Calculated properties

- palladium selenide (Pd<sub>13</sub>Se<sub>2</sub>) (P-1): r²SCAN stiffness matrix element C<sub>24</sub> -4.5 GPa, stiffness matrix element C<sub>25</sub> 15.8 GPa, stiffness matrix element C<sub>26</sub> -2.3 GPa, stiffness matrix element C<sub>34</sub> -5.5 GPa, stiffness matrix element C<sub>35</sub> -2.5 GPa, stiffness matrix element C<sub>36</sub> 2.3 GPa